DFT results

According to PET-OMAD-S (machine-learned potential), CaAg4ZnGa2 (R-3m) has a C44 of 14.80 GPa, a Poisson's ratio from the Hill-averaged bulk and shear moduli of 0.362, a polycrystalline P-wave velocity of 3.452 km/s, a shear sound speed (polycrystalline) of 1.607 km/s and a Debye characteristic temperature from elastic data of 204.3 K.